Ba$_2$CuHfS$_5$ (Cmc2$_1$, no. 36) was studied in r2SCAN+rVV10, where its ΔE$_f$ equals -1.76 eV/atom.
Within r2SCAN+U shifted to the HSE06 gap, VSb2O5 (Pnma) is found to have a long-wavelength index of refraction of 2.09, an electronic dielectric constant of 4.35, a n at 589 nm of 2.15, a Δn (long-wavelength limit) of 0.030, a 589 nm birefringence of 0.028 and a V$_d$ of 24.
Within r2SCAN+rVV10, Cs$_5$I$_4$Cl (Immm, no. 71) is found to have a hole eff. mass (b direction) of 0.99 mₑ, an effective hole mass parallel to a of 6.2 mₑ and a hole mass parallel to the c-axis of 23 mₑ.
Within DFT (r2SCAN), CaBeAsH (R$\bar{3}$m, no. 166) is found to have a ΔE$_f$ of -0.81 eV/atom.